DFT results

Formula  System  Method  Remark  Result
bare Ru(0001) surface  reaction Hf(NMe2)4 → C8H23HfN4* + H* (by C-H scission; Hf(NMe2)4 = tetrakis(dimethylamido)hafnium) at a full inhibitor layer of pivalic acid (bound by tBuCOOH → C5H9O2* + ½ H2; 3.8 per nm²), less one molecule per cell,, 1.57 nm² cell  r2SCAN+rVV10  the inhibitors move aside, over an unknown barrier  reacting C-H distance at the transition state 1.76 Å; reacting H-Ru distance at the transition state 1.75 Å; reacting C-Ru distance at the transition state 2.64 Å
bare Cu(111) surface  reaction Hf(NMe2)4 → C8H23HfN4* + H* (by C-H scission; Hf(NMe2)4 = tetrakis(dimethylamido)hafnium) at a full inhibitor layer of benzenethiol (bound by PhSH → C6H5S* + ½ H2; 5.4 per nm²), less one molecule per cell,, 1.48 nm² cell  r2SCAN+rVV10  a surface atom is drawn up, over an unknown barrier; an unconfirmed saddle; the inhibitors move aside, over an unknown barrier  reacting C-H distance at the transition state 1.69 Å; reacting H-Cu distance at the transition state 1.49 Å; reacting C-Cu distance at the transition state 2.22 Å